DFT results

Compound & Symmetry & Case & Method & Result \\
\hline
orthorhombic Ga₂IrSc & Cmcm, #63 & ε_[010] = -3%, uniaxial & r2SCAN & lattice constant a 4.202 Å; b-axis length 9.348 Å; lattice parameter c 6.759 Å; density 9.422 g/cm^3; mean nearest-neighbor separation 2.571 Å; shortest Ga–neighbor distance in the first coordination shell 2.532 Å \\
monoclinic SnCd₄GeO₈ & C2/m, #12 & (010)-plane biaxial strain: +1.5%, cell clamped out of plane & HSE12 & calculated lowest direct band-gap energy E_dir 2.299 eV; total energy per atom referenced to zero strain 6.172 meV atom⁻¹; average in-plane normal stress (+ tensile, − compressive) 4.850 GPa \\